Al5Pd2Zr(100) slab (I4/mmm, #139), 10.2 Å thick film by BEEF-vdW → density of states within about 0.2 eV of the Fermi level 0.381 states/eV per atom